Compound  Space group  System  Theory  Result
MnFe2Co3  P4/mmm  (101) surface  r2SCAN  work function 3.97 eV
Ca2MgAl2Si3O12  P-1  -  r2SCAN  compression modulus 132 GPa
half-Heusler NiSbTi  -  -  PBEsol  net magnetic moment μ 0.00 μB per atom
AsCu2LiS4  I-42m, no. 121  -  HSE06  formation energy -0.52 eV/atom
Cd2InPd  F-43m, no. 216  -  r2SCAN  net magnetic moment μ 0.00 μB per atom
lanthanum fluoride selenide  P63/mmc, no. 194  -  r2SCAN  formation energy -3.35 eV/atom
HgZn3Te4  I-42m  temperature: 300, mass of: Hg, mass: 65.4  Boltzmann equation in r2SCAN+rVV10, with Hg's mass set to 65.4  average lattice thermal conductivity at 300 K (BTE, r2SCAN) with the atomic mass of one element changed 5.79 W/mK; lattice thermal conductivity along the most conductive direction at 300 K (BTE, r2SCAN, atomic mass of one element changed) 6.05 W/mK; smallest principal component of the lattice thermal conductivity tensor at 300 K from the Boltzmann transport equation with r²SCAN and a modified mass for one element 5.28 W/mK; ratio of maximum to minimum directional lattice thermal conductivity at 300 K from the Boltzmann transport equation with r2SCAN and an altered atomic mass for one element 1.15; r2SCAN BTE isotope-pure κ_ph at T = 300 K, averaged over directions, with one element assigned a different mass 5.88 W/mK; average frequency-normalised phonon broadening at 300 K from Boltzmann transport in r2SCAN with a modified mass for one element 1.56 %
brownmillerite dicalcium aluminate  -  -  r2SCAN, of the electrons alone, at long wavelengths  birefringence magnitude 0.011; n 1.792